First-principles data

| formula | case | functional | remark | result |
|---|---|---|---|---|
| otherwise adsorbate-free GaP(001)-2×4 with cation–anion mixed dimers | reaction AsH2C(CH3)3(g) + CH3* → AsHC(CH3)3* + CH4(g) (exchange with a surface group; the molecule's H atom bonds to the surface group's C atom, and the rest of the molecule stays on the surface) at a surface Ga atom, one P neighbour carrying H, 2.36 nm² slab cell | r²SCAN+rVV10 | charges from the smooth valence density | AIM charge of the reacting Ga atom in the transition structure 0.56 e; AIM charge of the reacting C atom in the transition structure -0.41 e; AIM charge of the reacting As atom in the transition structure 0.27 e; AIM charge of the reacting H atom in the transition structure 0.15 e |
| GaN(10-10), otherwise clean, with a single Si in the closest top site of the same kind not bonded to the site | reaction H* + H* → H2(g) (recombinative desorption) at two bonded surface atoms (Ga-H and N-H), periodic surface cell, 1.32 nm² | r²SCAN+rVV10 | - | Bader partial charge of the reacting gallium atom at the transition state 1.63 e; Bader partial charge of the reacting nitrogen atom at the transition state -1.60 e |
| clean β-Ga2O3(010) surface | etch step CH2F2(g) → CH2F (on 1 O) + F (on 2 Ga), with the surface's O-Ga formed (CH2F2 breaking its C-F bond), supercell cross-section 1.37 nm² | r²SCAN+rVV10 | the surface is metastable, as it has a lower form; charges from the smooth valence density | Bader effective charge of the reacting Ga atom at the reaction's saddle point 1.91 e; Bader effective charge of the reacting O atom at the reaction's saddle point -1.19 e; Bader effective charge of the reacting C atom at the reaction's saddle point 0.81 e; Bader effective charge of the reacting F atom at the reaction's saddle point -0.67 e |